## acetic acid adsorbed on GaN(10-10), with one OH on each top Ga and one H on each top N, coverage 1.01 per nm², intact
r2SCAN+rVV10 results
remark: not checked against measurements
adsorption energy (negative if bound): -1.00 eV

## Ru(Me-amd)2(CO)2 adsorbed on Al-terminated RuAl(100) precovered with 14.9 Al per nm², 1.61 nm² cell, Me-amd: N,N'-dimethylacetamidinate
RPBE//rev-vdW-DF2 results
remark: the same calculation in rev-vdW-DF2 missed its lab check on clean surfaces; the surface itself rearranges; the layer is metastable
adsorption energy E_ads (negative = bound): 0.13 eV

## H2O adsorbed on Ir(111) precovered with 1.9 hfac per nm², 1.61 nm² cell, hfac: hexafluoroacetylacetonate
rev-vdW-DF2 results
remark: this method missed its lab check on clean surfaces; the layer rearranges into a higher form than its reference, and a lower one may exist
adsorption energy E_ads (negative = bound): -0.86 eV

## Al(CH3CH(CH2)CH3)3 adsorbed on Al/Ni-terminated NiAl(110) precovered with 1.8 dmap per nm², 1.64 nm² cell, dmap: 1-dimethylamino-2-propoxide
rev-vdW-DF2 results
remark: this method missed its lab check on clean surfaces
adsorption energy E_ads (negative = bound): -0.68 eV

## Mo((CH3)3CN)2(N(CH3)2)2 adsorbed on Si-terminated tetragonal MoSi2(112) precovered with 4.8 CH3 per nm², 1.65 nm² cell
r2SCAN+rVV10//rev-vdW-DF2 results
remark: the same calculation in rev-vdW-DF2 missed its lab check on clean surfaces
adsorption energy E_ads (negative = bound): -0.66 eV

## CoCp(CO)2 adsorbed on bare monoclinic HfO2(001), coverage 0.95 per nm², intact
HSE06-D3//r2SCAN+rVV10 results
remark: not checked against measurements; the surface is metastable, as it has a lower form; a bond of the surface opens
adsorption energy (negative if bound): -2.64 eV

## OH adsorbed on the clean ZrN(100) surface, coverage 0.73 per nm², intact
r2SCAN+rVV10 results
remark: this method missed its lab check; the program warned about an electronic state
adsorption energy (negative if bound): -4.66 eV

## MoI4 adsorbed on Si-terminated Mo3Si(110) precovered with 17.7 Si per nm², 1.35 nm² cell
r2SCAN+rVV10//rev-vdW-DF2 results
remark: the same calculation in rev-vdW-DF2 missed its lab check on clean surfaces; the surface itself rearranges; the search may have missed a lower arrangement of the layer
adsorption energy E_ads (negative = bound): -3.16 eV

## CO2 on the fully Si–Cl terminated Si(111) surface, coverage 0.87 per nm², intact
r2SCAN+rVV10 results
remark: not checked against measurements
adsorption energy (negative if bound): -0.15 eV

## pyridine adsorbed on bare tetragonal SrTiO3(001), TiO2-ended, coverage 0.83 per nm², intact
rev-vdW-DF2//r2SCAN+rVV10 results
remark: the real surface's reconstruction is left out
adsorption energy (negative if bound): -1.26 eV

## CH3CH(CH3)NH2 on the Al/Cu-terminated η2-CuAl(001) surface, with a the longest and b the shortest cell axis
rev-vdW-DF2 results
remark: this method missed its lab check
adsorption energy E_ads (negative = bound): -1.42 eV
reaction energy to form it from the gases CH4, NH3 and H2: 0.66 eV

## CF2 on AlN(10-10) with full NH2 coverage of the top Al atoms and full H coverage of the top N atoms (one per atom), coverage 1.08 per nm², intact
HSE06-D3//r2SCAN+rVV10 results
remark: not checked against measurements; at best metastable, as a reacted form is lower in r2SCAN+rVV10
adsorption energy (negative if bound): -1.14 eV

## Ru(C2H5)Cp(CO)2 adsorbed on Ru(10-15) precovered with 8.9 CO per nm², 1.69 nm² cell
r2SCAN+rVV10//rev-vdW-DF2 results
remark: the same calculation in rev-vdW-DF2 missed its lab check on clean surfaces
adsorption energy E_ads (negative = bound): -3.01 eV

## SiH4 adsorbed on the Ru/Si-terminated (110) facet of RuSi with CsCl-type structure at an Cl precoverage of 7.2 per nm², 0.97 nm² cell
optB88-vdW//rev-vdW-DF2 results
remark: the same calculation in rev-vdW-DF2 missed its lab check on clean surfaces; the surface itself rearranges; the layer rearranges into a higher form than its reference, and a lower one may exist
adsorption energy E_ads (negative = bound): -0.98 eV

## C2H4 adsorbed on germanium (100)-(2×1) terminated with one H per dimer atom, coverage 0.78 per nm², intact
rev-vdW-DF2//r2SCAN+rVV10 results
remark: not checked against measurements; at best metastable, as a reacted form is lower in r2SCAN+rVV10
adsorption energy (negative if bound): -0.15 eV

## EtOH adsorbed on fluorinated bixbyite Y2O3(111), with 9.3 F per nm², coverage 0.52 per nm², intact
RPBE-D3//r2SCAN+rVV10 results
remark: not checked against measurements; one of several forms of this termination
adsorption energy (negative if bound): -0.81 eV

## SiHCl3 adsorbed on the clean MgO(100) surface, coverage 0.71 per nm², intact
RPBE-D3//r2SCAN+rVV10 results
remark: not checked against measurements; a bond of the surface opens
adsorption energy (negative if bound): -1.41 eV

## BH2OC(CH3)(CHC(CH3)(O))/Rh(100)
optB88-vdW//rev-vdW-DF2 results
remark: the same calculation in rev-vdW-DF2 missed its lab check; a lower, chelated state may have been missed; some starts fell apart, so it may be short-lived
adsorption energy E_ads (negative = bound): -2.09 eV
reaction energy of formation from gaseous BH3, H2O, CH4 and H2: 1.38 eV

## Si2H6 on the Si-terminated PtSi(011) surface (axes b < a < c) with a precoverage of 5.1 F per nm², 1.58 nm² cell
rev-vdW-DF2 results
remark: this method missed its lab check on clean surfaces; it may split as it lands
adsorption energy E_ads (negative = bound): -0.41 eV
shift in adsorption energy vs. the clean surface (positive if weaker): -0.06 eV

## Al(N(CH3)2)Cl2 adsorbed on Al/Cu-terminated θ-CuAl2(101)
rev-vdW-DF2 results
remark: this method missed its lab check
adsorption energy E_ads (negative = bound): -2.12 eV
energy of formation from Al(s), CH4(g), NH3(g), HCl(g) and H2(g): -2.66 eV

## WBr5 adsorbate on a tetragonal WSi2(112) slab with Si termination and a pre-existing Cl adlayer of 6.4 atoms nm⁻², 1.24 nm² cell
rev-vdW-DF2 results
remark: this method missed its lab check on clean surfaces; the surface itself rearranges; the layer rearranges into a higher form than its reference, and a lower one may exist; the layer has a lower arrangement that the search missed; may include a further rebuilding of the surface
adsorption energy E_ads (negative = bound): -0.69 eV

## Zr(NMe2)4 adsorbed on hydroxylated wurtzite ZnO(0001), with 5.6 bridging OH per nm², coverage 0.92 per nm², intact
rev-vdW-DF2//r2SCAN+rVV10 results
remark: not checked against measurements; the slab has an unscreened polarization field; a bond of the surface opens
adsorption energy (negative if bound): -2.70 eV

## RhF4 adsorbed on Si-terminated RhSi(011) (MnP type, axes b < a < c) carrying 7.6 preadsorbed F per nm², 1.58 nm² cell
RPBE//rev-vdW-DF2 results
remark: the same calculation in rev-vdW-DF2 missed its lab check on clean surfaces; the surface itself rearranges; an adsorbed state may be short-lived; the search may have missed a lower arrangement of the layer
adsorption energy E_ads (negative = bound): -3.23 eV
shift in adsorption energy vs. the clean surface (positive if weaker): 1.34 eV

## EtOH adsorbed on chlorinated α-Al2O3(0001), with 5.1 terminal Cl and 5.1 bridging OH per nm², coverage 0.73 per nm², intact
HSE06-D3//r2SCAN+rVV10 results
remark: not checked against measurements
adsorption energy (negative if bound): -1.05 eV

## SiH2Cl2 adsorbed on Si-terminated CoSi2(111) precovered with 3.4 (EtCp) per nm², 1.49 nm² cell
RPBE//rev-vdW-DF2 results
remark: the same calculation in rev-vdW-DF2 missed its lab check on clean surfaces; the layer has a lower arrangement that the search missed
adsorption energy E_ads (negative = bound): 0.25 eV

## SiH2Cl2 on iPr-amd-precovered Co/Si-terminated CoSi(100) (1.3 iPr-amd/nm²), 1.56 nm² cell, iPr-amd: N,N'-diisopropylacetamidinate
r2SCAN+rVV10//rev-vdW-DF2 results
remark: the same calculation in rev-vdW-DF2 missed its lab check on clean surfaces; it may split as it lands; the slab's lower magnetic state isn't used
adsorption energy E_ads (negative = bound): -2.03 eV

## TiCl4 on the Al-terminated (110) surface of Al3Ti precovered with 17.1 H/nm², 1.4 nm² cell
optB88-vdW//rev-vdW-DF2 results
remark: the same calculation in rev-vdW-DF2 missed its lab check on clean surfaces; an adsorbed state may be short-lived; the search may have missed a lower arrangement of the layer
adsorption energy E_ads (negative = bound): -1.44 eV

## acetic acid adsorbed on bare monoclinic ZrO2(001), coverage 0.93 per nm², intact
RPBE-D3//r2SCAN+rVV10 results
remark: the surface is metastable, as it has a lower form; a bond of the surface opens
adsorption energy (negative if bound): -1.76 eV

## TiBr4 adsorbed on Al-terminated γ-TiAl(110) precovered with 7.3 Br per nm², 1.37 nm² cell
RPBE//rev-vdW-DF2 results
remark: the same calculation in rev-vdW-DF2 missed its lab check on clean surfaces; the surface itself rearranges; an adsorbed state may be short-lived; the layer has a lower arrangement that the search missed; may include a further rebuilding of the surface
adsorption energy E_ads (negative = bound): 0.62 eV

## CF4 adsorbed on bare In0.5Ga0.5As(110), coverage 0.69 per nm², intact
HSE06-D3//r2SCAN+rVV10 results
remark: the same calculation in r2SCAN+rVV10 missed its lab check; the alloy is an ordered stand-in
adsorption energy (negative if bound): -0.18 eV

## Ni(acac)2 adsorbed on Ni/Si-terminated NiSi(010) (axes b < a < c), acac: acetylacetonate
optB88-vdW//rev-vdW-DF2 results
remark: the same calculation in rev-vdW-DF2 missed its lab check
adsorption energy E_ads (negative = bound): -3.74 eV
ΔE_form (ref. Ni(s), CH4(g), H2O(g), H2(g)): 7.04 eV

## N2H4 adsorbate on a clean bixbyite In2O3(111) slab, coverage 0.56 per nm², intact
ωB97M-V//r2SCAN+rVV10 results
adsorption energy (negative if bound): -1.53 eV